DFT results

formula, space group, system, theory, remark, result
Ru-Al compound RuAl, #221, "point defect Ge_Al, chemical-potential range limited by precipitation of the pure elements or by vacancies forming spontaneously, without other compounds as competing phases", optB86b-vdW on r²SCAN geometries, not checked against measurements, "solution energy of Ge under Ru-rich conditions, relative to bulk Ge -0.81 eV; solution energy of Ge under Al-rich conditions, relative to bulk Ge 0.45 eV"
amorphous organosilicate dielectric (SiCOH) averaging 0.67 methyl groups per silicon atom (simulated as Si₂₇C₁₈O₄₅H₅₄), -, "one H2 molecule, energetically preferred site in one glass model, centered 2.87 Å from the nearest atom of the unperturbed network, closest approach H–H at 2.73 Å", PBE0-D3(BJ) on r²SCAN+rVV10 geometries, not checked against measurements; the glass is a bond-switching model, "insertion energy (from the gas phase, negative when bound) -0.13 eV"